DFT results

| Crystal | Symmetry | Theory | Result |
|---|---|---|---|
| Mn3W(PO4)6 | #146 | r2SCAN+U | field gradient Vzz (W) -0.78 ×10²¹ V/m²; field gradient's asymmetry (W) 0.00 |
| GdCrO4 | #98 | r2SCAN+U shifted to the HSE06 gap | calculated onset above band gap 0.31 eV; onset of direct absorption at 10 per μm 2.33 eV; direct absorption at 589 nm 0.00 per μm; efficiency of an ideal solar cell 0.5 μm thick by direct absorption 9.2 % |
| CeCu2Ge2 | I4/mmm | r2SCAN | resistivity times mean free path along worst axis 26.2 ×10⁻¹⁶ Ω m² |
| Rh2MnAl | #123 | r2SCAN | largest spin moment within a sphere 3.97 μB |
| Y4AuS2 | Cmcm | r2SCAN | electrons per atom (filled shells, Y 4d) 2.1; band centre from the Fermi level (filled shells, Y 4d) -2.53 eV; electrons per atom (filled shells, Au 5d) 9.5; band centre from the Fermi level (filled shells, Au 5d) -4.96 eV; electrons per atom (filled shells, S 3p) 4.6; band centre from the Fermi level (filled shells, S 3p) -5.19 eV |
| Mn3RhP2 | #26 | r2SCAN | log moment slope with log volume 1.19; hydrostatic bulk modulus 106 GPa |
| Cs4Ca3F10 | I4/mmm | r2SCAN | hole mass (in the ab plane) 3.0 m_e |
| Sc4Co2CuZn | R-3m | r2SCAN | shear modulus 49.2 GPa; Young's modulus 125 GPa; Poisson ratio 0.27; density 5.31 g/cm³; hydrostatic bulk modulus 90.3 GPa; universal anisotropy index 0.30 |
| SrMgAg4Sn2 | #166 | r2SCAN | unscreened plasma energy of free electrons 4.63 eV; least unscreened plasma energy over polarisations 3.25 eV; lowest plasmon 10.80 eV; plasmonic quality −ε1/ε2 at 633 nm 0.06; sunlight absorbed by an opaque piece 39 %; daylight through a 10 nm film 22 % |
| Sr2GaAsSe5 | #36 | r2SCAN+rVV10 | calculated band gap 1.34 eV |
| Na5CuO2Se | P4/mmm | r2SCAN | bulk modulus 40 GPa |
| C12H22CdCl2N4S2 | #2 | r2SCAN+rVV10 | electron density of states mass 5.1 m_e; effective density of conduction states at 300 K 2.9e+20 per cm³; distance to the next conduction band 0.51 eV; hole mass 12 m_e; hole density of states mass 9.6 m_e; effective density of valence states at 300 K 7.5e+20 per cm³ |
| Na2PbCdTe4 | #82 | r2SCAN+rVV10 | mean Bader basin volume (Na) 11.7 Å³; mean Bader basin volume (Cd) 24.5 Å³; mean Bader basin volume (Pb) 29.9 Å³; mean Bader basin volume (Te) 56.3 Å³ |
| BaRu2O8 | #12 | r2SCAN | states at the Fermi level 0.57 per eV per atom |
| Mn3Ni3Sn2 | R3m | r2SCAN | calculated band gap with spin-orbit coupling 0.00 eV |
| MgRhZn6 | #191 | r2SCAN | permittivity at 633 nm (ε1) -6.6; permittivity at 633 nm (ε2) 30 |